r²SCAN on HSE06 geometries predicts that the Y–H complex (Y_Hf–H_i) in monoclinic HfO2 (space group P21/c) (charge -1, spin 1/2, about C1 symmetry, nucleus: Hf with 7 O at 2.05 to 2.24 Å, 3.54 Å from the atom with the most spin) (remark: this charge is never the stable one) has a net spin on the atom (in its Voronoi cell) of 0.013 electrons.
DD-PBE0 on HSE06 geometries predicts that the Bi–vacancy complex (Bi_Si–V_Si) in Si (charge +1, spin 1, about Cs symmetry, nucleus: Bi with 3 Si at 2.74 to 2.77 Å, part of the defect, 3.31 Å from the atom with the most spin) (remark: the ground state is unsure) has a net spin on the atom (in its Voronoi cell) of 0.052 electrons.